Calculated properties

the aqueous conversion of [Pb(CH2N5)(OH)(H2O)3] (roughly square pyramidal, singlet, ligand bound by 1 ring N) to [Pb(CH2N5)(OH)(H2O)2] (seesaw, singlet, ligand bound by 1 ring N), balanced by liquid water; ligand, in any protonation state: 5-aminotetrazolate by LC-ωPBE-D3(BJ)/SMD//B3LYP-D4 with no outer waters (remark: not checked against measurements) -> standard free energy change ΔG° at 25 °C -12.5 kJ/mol
aqueous conversion of [Ba(C2H7O7P2)(H2O)6]⁺ (dodecahedral, singlet, ligand bound by 2 phosphoryl O, protonated at alcohol O and phosphoryl O ×3) to [Ba(C2H7O7P2)(H2O)5]⁺ (dodecahedral, singlet, ligand bound by 1 alcohol OH and 2 phosphoryl O, protonated at coordinated alcohol O and phosphoryl O ×3), balanced by liquid water; ligand, in any protonation state: 1-hydroxyethane-1,1-diphosphonate by LC-ωPBE-D3(BJ)/SMD//B3LYP-D4 with no outer waters (remark: not checked against measurements) -> standard free energy change ΔG° at 25 °C -1.0 kJ/mol
aqueous conversion of [Zr(C4H2O4)(OH)2(H2O)2] (distorted octahedral, singlet, ligand bound by 2 carboxyl O) to [Zr(C4H2O4)(OH)2(H2O)3] (capped trigonal prismatic, singlet, ligand bound by 2 carboxyl O), balanced by liquid water; ligand, in any protonation state: maleate by LC-ωPBE-D3(BJ)/SMD//B3LYP-D4 with no outer waters (remark: not checked against measurements) -> standard free energy change ΔG° at 25 °C 23.9 kJ/mol
the aqueous conversion of [Ru(C4H3O6)(OH)(H2O)2] (octahedral, triplet, ligand bound by 1 alcohol O and 2 carboxyl O, protonated at alcohol O) to [Ru(C4H4O6)(OH)2(H2O)] (trigonal bipyramidal, singlet, ligand bound by 1 alcohol O and 1 carboxyl O, protonated at alcohol O and carboxyl O), balanced by liquid water; ligand, in any protonation state: L-tartrate by PBE0-D3(BJ)/SMD//B3LYP-D4 with no outer waters (remark: not checked against measurements) -> standard free energy change ΔG° at 25 °C 15.3 kJ/mol
the aqueous conversion of [Zr(C2O4)2(OH)(H2O)3]⁻ (square antiprismatic, singlet, ligand bound by 4 carboxyl O) to [Zr(C2O4)2(OH)(H2O)2]⁻ (pentagonal bipyramidal, singlet, ligand bound by 4 carboxyl O), balanced by liquid water; ligand, in any protonation state: oxalate by ωB97M-V/SMD//B3LYP-D4 with 12 explicit outer waters and a learned potential's vibrations (remark: not checked against measurements; unsure by about 10 kJ/mol) -> standard free energy change ΔG° at 25 °C 15.0 kJ/mol
the aqueous conversion of [Bi(C6H4O7)(H2O)3]⁻ (distorted pentagonal pyramidal, singlet, ligand bound by 1 alcohol O and 2 carboxyl O) to [Bi(C6H4O7)(H2O)2]⁻ (square pyramidal, singlet, ligand bound by 1 alcohol O and 2 carboxyl O), balanced by liquid water; ligand, in any protonation state: citrate by r²SCAN-D4/SMD//B3LYP-D4 with no outer waters (remark: not checked against measurements) -> standard free energy change ΔG° at 25 °C -6.6 kJ/mol
aqueous conversion of [Cd(C2H8N2)(OH)(H2O)2]⁺ (distorted trigonal bipyramidal, singlet, ligand bound by 2 amine N) to [Cd(C2H8N2)(OH)(H2O)]⁺ (tetrahedral, singlet, ligand bound by 2 amine N), balanced by liquid water; ligand, in any protonation state: ethylenediamine by ωB97M-V/SMD//B3LYP-D4 with no outer waters (remark: not checked against measurements) -> standard free energy change ΔG° at 25 °C -2.4 kJ/mol
the aqueous conversion of [Hf(C4H5NO4)(OH)2(H2O)3] (dodecahedral, singlet, ligand bound by 1 amine N and 2 carboxyl O) to [Hf(C4H5NO4)(OH)2(H2O)2] (pentagonal bipyramidal, singlet, ligand bound by 1 amine N and 2 carboxyl O), balanced by liquid water; ligand, in any protonation state: iminodiacetate by ωB97M-V/SMD//B3LYP-D4 with no outer waters (remark: not checked against measurements) -> standard free energy change ΔG° at 25 °C -19.5 kJ/mol
aqueous conversion of [Ba(C3H2O4)(OH)(H2O)5]⁻ (distorted capped trigonal prismatic, singlet, ligand bound by 1 carboxyl O) to [Ba(C3H2O4)(OH)(H2O)3]⁻ (pentagonal bipyramidal, singlet, ligand bound by 3 carboxyl O), balanced by liquid water; ligand, in any protonation state: malonate by PBE0-D3(BJ)/SMD//B3LYP-D4 with no outer waters (remark: not checked against measurements) -> standard free energy change ΔG° at 25 °C -1.0 kJ/mol
aqueous conversion of [Zr(C4H4O6)(OH)(H2O)4]⁺ (distorted pentagonal bipyramidal, singlet, ligand bound by 1 alcohol O and 1 carboxyl O, protonated at alcohol O and carboxyl O) to [Zr(C4H4O6)(OH)(H2O)5]⁺ (dodecahedral, singlet, ligand bound by 1 alcohol O and 1 carboxyl O, protonated at alcohol O and carboxyl O), balanced by liquid water; ligand, in any protonation state: L-tartrate by ωB97M-V/SMD//B3LYP-D4 with no outer waters (remark: not checked against measurements) -> standard free energy change ΔG° at 25 °C 16.6 kJ/mol
aqueous conversion of [Fe(H3SiO4)(OH)(H2O)4] (octahedral, quintet, ligand bound by 1 O, protonated at O ×3) to [Fe(H3SiO4)(OH)(H2O)3] (square pyramidal, quintet, ligand bound by 1 O, protonated at O ×3), balanced by liquid water; ligand, in any protonation state: silicate by LC-ωPBE-D3(BJ)/SMD//B3LYP-D4 with no outer waters (remark: not checked against measurements) -> standard free energy change ΔG° at 25 °C -12.3 kJ/mol
the aqueous conversion of [Ta(C2O4)2(OH)2(H2O)]⁻ (pentagonal bipyramidal, singlet, ligand bound by 4 carboxyl O) to [Ta(C2HO4)(C2O4)(OH)3]⁻ (octahedral, singlet, ligand bound by 3 carboxyl O, protonated at carboxyl O), balanced by liquid water; ligand, in any protonation state: oxalate by LC-ωPBE-D3(BJ)/SMD//B3LYP-D4 with no outer waters (remark: not checked against measurements) -> standard free energy change ΔG° at 25 °C 11.9 kJ/mol
the aqueous conversion of [Ti(C6H4O2)(H2O)4]⁺ (octahedral, doublet, ligand bound by 2 phenolic O) to [Ti(C6H5O2)(OH)(H2O)4]⁺ (octahedral, doublet, ligand bound by 1 phenolic O, protonated at phenolic O), balanced by liquid water; ligand, in any protonation state: catecholate by LC-ωPBE-D3(BJ)/SMD//B3LYP-D4 with no outer waters (remark: not checked against measurements) -> standard free energy change ΔG° at 25 °C 12.5 kJ/mol
aqueous conversion of [TiO(H3SiO4)2(OH)2]²⁻ (distorted square pyramidal, singlet, ligand bound by 2 O, protonated at O ×6) to [TiO(H2SiO4)(H3SiO4)(OH)]²⁻ (tetrahedral, singlet, ligand bound by 2 O, protonated at O ×5), balanced by liquid water; ligand, in any protonation state: silicate by r²SCAN-D4/SMD//B3LYP-D4 with no outer waters (remark: not checked against measurements) -> standard free energy change ΔG° at 25 °C -3.1 kJ/mol
aqueous conversion of [Ni(NH3)3(H2O)3]³⁺ (octahedral, doublet) to [Ni(NH3)3(H2O)3]³⁺ (octahedral, quartet) by LC-ωPBE-D3(BJ)/SMD//B3LYP-D4 with no outer waters (remark: not checked against measurements) -> standard free energy change ΔG° at 25 °C 109.1 kJ/mol
aqueous conversion of [Co(C2H6NO)(H2O)4]²⁺ (octahedral, singlet, ligand bound by 1 alcohol O and 1 amine N) to [Co(C2H6NO)(H2O)4]²⁺ (octahedral, quintet, ligand bound by 1 alcohol O and 1 amine N), ligand, in any protonation state: ethanolamine by LC-ωPBE-D3(BJ)/SMD//B3LYP-D4 with no outer waters (remark: not checked against measurements) -> standard free energy change ΔG° at 25 °C 27.0 kJ/mol
aqueous conversion of [Fe(CH2N5)2(H2O)4] (octahedral, quintet, ligand bound by 2 ring N) to [Fe(CH2N5)(CH3N5)(OH)(H2O)2] (trigonal bipyramidal, quintet, ligand bound by 2 ring N, protonated at ring N), balanced by liquid water; ligand, in any protonation state: 5-aminotetrazolate by PBE0-D3(BJ)/SMD//B3LYP-D4 with no outer waters (remark: not checked against measurements) -> standard free energy change ΔG° at 25 °C 8.5 kJ/mol
the aqueous conversion of [VO(C6H4O2)(H2O)3] (octahedral, doublet, ligand bound by 2 phenolic O) to [VO(C6H4O2)(H2O)2] (square pyramidal, doublet, ligand bound by 2 phenolic O), balanced by liquid water; ligand, in any protonation state: catecholate by ωB97M-V/SMD//B3LYP-D4 with 12 explicit outer waters and a learned potential's vibrations (remark: not checked against measurements; unsure by about 10 kJ/mol) -> standard free energy change ΔG° at 25 °C 1.0 kJ/mol
the aqueous conversion of [Ga(C6H12NO4)(H2O)2]²⁺ (octahedral, singlet, ligand bound by 2 alcohol OH, 1 amine N and 1 carboxyl O, protonated at coordinated alcohol O ×2) to [Ga(C6H12NO4)(H2O)3]²⁺ (octahedral, singlet, ligand bound by 1 alcohol OH, 1 amine N and 1 carboxyl O, protonated at alcohol O and coordinated alcohol O), balanced by liquid water; ligand, in any protonation state: bicinate by LC-ωPBE-D3(BJ)/SMD//B3LYP-D4 with no outer waters (remark: not checked against measurements) -> standard free energy change ΔG° at 25 °C 14.8 kJ/mol
aqueous conversion of [TaO(C2H4NO2)(OH)4]²⁻ (distorted octahedral, singlet, ligand bound by 1 amine N) to [TaO(C2H4NO2)(OH)4]²⁻ (octahedral, singlet, ligand bound by 1 carboxyl O), ligand, in any protonation state: glycinate by ωB97M-V/SMD//B3LYP-D4 with no outer waters (remark: not checked against measurements) -> standard free energy change ΔG° at 25 °C -5.5 kJ/mol
aqueous conversion of [Co(C3H4N2)(H2O)5]³⁺ (octahedral, singlet, ligand bound by 1 ring N, protonated at ring N) to [Co(C3H4N2)(H2O)5]³⁺ (octahedral, quintet, ligand bound by 1 ring N, protonated at ring N), ligand, in any protonation state: imidazole by r²SCAN-D4/SMD//B3LYP-D4 with no outer waters (remark: not checked against measurements; a species may have a lower form) -> standard free energy change ΔG° at 25 °C 38.0 kJ/mol
aqueous conversion of [Zn(C3H4N2)2(OH)(H2O)2]⁺ (trigonal bipyramidal, singlet, ligand bound by 2 ring N, protonated at ring N ×2) to [Zn(C3H3N2)(C3H4N2)(H2O)3]⁺ (trigonal bipyramidal, singlet, ligand bound by 2 ring N, protonated at ring N), balanced by liquid water; ligand, in any protonation state: pyrazole by ωB97M-V/SMD//B3LYP-D4 with no outer waters (remark: not checked against measurements) -> standard free energy change ΔG° at 25 °C 2.3 kJ/mol
aqueous conversion of [Hf(C6H4O2)2(H2O)3] (pentagonal bipyramidal, singlet, ligand bound by 4 phenolic O) to [Hf(C6H4O2)(C6H5O2)(OH)(H2O)3] (pentagonal bipyramidal, singlet, ligand bound by 3 phenolic O, protonated at phenolic O), balanced by liquid water; ligand, in any protonation state: catecholate by ωB97M-V/SMD//B3LYP-D4 with 12 explicit outer waters and a learned potential's vibrations (remark: not checked against measurements; unsure by about 10 kJ/mol) -> standard free energy change ΔG° at 25 °C 37.0 kJ/mol
the aqueous conversion of [Bi(C2H7NO)(OH)(H2O)3]²⁺ (pentagonal pyramidal, singlet, ligand bound by 1 alcohol OH and 1 amine N, protonated at coordinated alcohol O) to [Bi(C2H6NO)(H2O)5]²⁺ (pentagonal bipyramidal, singlet, ligand bound by 1 alcohol O and 1 amine N), balanced by liquid water; ligand, in any protonation state: ethanolamine by ωB97M-V/SMD//B3LYP-D4 with 12 explicit outer waters and a learned potential's vibrations (remark: not checked against measurements; unsure by about 10 kJ/mol) -> standard free energy change ΔG° at 25 °C 6.0 kJ/mol
aqueous conversion of [Ce(C5H7O2)2(H2O)4]⁺ (square antiprismatic, doublet, ligand bound by 4 carbonyl O) to [Ce(C5H7O2)2(H2O)3]⁺ (capped octahedral, doublet, ligand bound by 4 carbonyl O), balanced by liquid water; ligand, in any protonation state: acetylacetonate by ωB97M-V/SMD//B3LYP-D4 with no outer waters (remark: not checked against measurements) -> standard free energy change ΔG° at 25 °C 8.2 kJ/mol
aqueous conversion of [In(C6H18N4)(H2O)2]³⁺ (distorted octahedral, singlet, ligand bound by 4 amine N) to [In(C6H18N4)(H2O)3]³⁺ (capped trigonal prismatic, singlet, ligand bound by 4 amine N), balanced by liquid water; ligand, in any protonation state: triethylenetetramine by r²SCAN-D4/SMD//B3LYP-D4 with no outer waters (remark: not checked against measurements) -> standard free energy change ΔG° at 25 °C 8.0 kJ/mol
aqueous conversion of [Co(CH2N5)(CH3N5)(OH)(H2O)3]⁺ (octahedral, singlet, ligand bound by 2 ring N, protonated at ring N) to [Co(CH2N5)2(H2O)4]⁺ (octahedral, quintet, ligand bound by 2 ring N), balanced by liquid water; ligand, in any protonation state: 5-aminotetrazolate by ωB97M-V/SMD//B3LYP-D4 with no outer waters (remark: not checked against measurements) -> standard free energy change ΔG° at 25 °C -10.0 kJ/mol
aqueous conversion of [Co(C6H5N3)2(H2O)4]²⁺ (octahedral, quartet, ligand bound by 2 ring N, protonated at ring N ×2) to [Co(C6H5N3)2(H2O)3]²⁺ (trigonal bipyramidal, quartet, ligand bound by 2 ring N, protonated at ring N ×2), balanced by liquid water; ligand, in any protonation state: benzotriazole by PBE0-D3(BJ)/SMD//B3LYP-D4 with no outer waters (remark: not checked against measurements) -> standard free energy change ΔG° at 25 °C 16.7 kJ/mol
the aqueous conversion of [Mg(C6H5O2)(H2O)4]⁺ (octahedral, singlet, ligand bound by 1 phenolic O and 1 phenolic OH, protonated at coordinated phenolic O) to [Mg(C6H5O2)(H2O)5]⁺ (octahedral, singlet, ligand bound by 1 phenolic O, protonated at phenolic O), balanced by liquid water; ligand, in any protonation state: catecholate by ωB97M-V/SMD//B3LYP-D4 with 12 explicit outer waters and a learned potential's vibrations (remark: not checked against measurements; unsure by about 10 kJ/mol) -> standard free energy change ΔG° at 25 °C 8.0 kJ/mol
aqueous conversion of [TaO(C6H8N3O2)(OH)2] (distorted octahedral, singlet, ligand bound by 1 amine N, 1 carboxyl O and 1 ring N, protonated at ring N) to [TaO(C6H9N3O2)(OH)3] (octahedral, singlet, ligand bound by 1 amine N and 1 carboxyl O, protonated at ring N ×2), balanced by liquid water; ligand, in any protonation state: L-histidinate by r²SCAN-D4/SMD//B3LYP-D4 with no outer waters (remark: not checked against measurements) -> standard free energy change ΔG° at 25 °C 22.8 kJ/mol
the aqueous conversion of [Bi(C4H3O6)(H2O)3] (roughly octahedral, singlet, ligand bound by 1 alcohol O and 2 carboxyl O, protonated at alcohol O) to [Bi(C4H3O6)(H2O)4] (capped trigonal prismatic, singlet, ligand bound by 1 alcohol O and 2 carboxyl O, protonated at alcohol O), balanced by liquid water; ligand, in any protonation state: L-tartrate by LC-ωPBE-D3(BJ)/SMD//B3LYP-D4 with no outer waters (remark: not checked against measurements) -> standard free energy change ΔG° at 25 °C 10.2 kJ/mol